First-principles data

[LAK on r2SCAN geometries] low-density a-InGaZnO4 (ρ = 5.53 g/cm³), O atom (bonded to 2 In, 1 Ga and 1 Zn at 1.81 to 2.42 Å), defect-free, quenched sample 5 (remark: such values missed their lab check; a learned potential made the glass): ¹⁷O quadrupole coupling constant (C_Q) = 2.12 MHz